First-principles data

1. clean monoclinic ZrO$_2$($\bar{1}$11) surface, etch step *ZrF + HF(g) → *ZrF-F + H (on 1 O) (HF splitting its H-F bond; once the site has reacted with 1 HF), lateral cell area of 1.33 nm²: HSE06-D3(BJ)//r2SCAN+rVV10 (remark: not checked against measurements; a higher saddle may lie on the way; the saddle covers only a later part of the step; the saddle covers only part of the step) reverse activation barrier, E$_a$,rev 0.00 eV
2. Si dangling bond, Si_3 backbonds, near the SiO$_2$/Si$_{0.75}$Ge$_{0.25}$(001) interface with Si$_{0.75}$Ge$_{0.25}$ pseudomorphic to Si, 0.8 Å into the Si0.75Ge0.25 from interface 2, total charge +1, reaction: Si-H → bare Si + H in a nearby bond: HISS (remark: one path at one site in one model; the products have a lower arrangement; the same calculation in HSE06 missed its lab check) reverse energy barrier 0.78 eV